DFT results

crystal, symmetry, functional, remark, C13 [GPa], C33 [GPa], C44 [GPa], maximum local spin moment [μB], ν_H, polycrystalline longitudinal sound velocity [km/s]
Cu3 Fe1 Zr4, P4/mmm, DFT (PBEsol), -, 122.5, 165.9, 36.58, 0.860, 0.394, 4.789
Co7 Ti5, P-3m1, r2SCAN meta-GGA, doubtful, 102.1, 249.8, 31.37, 1.716, 0.367, 5.545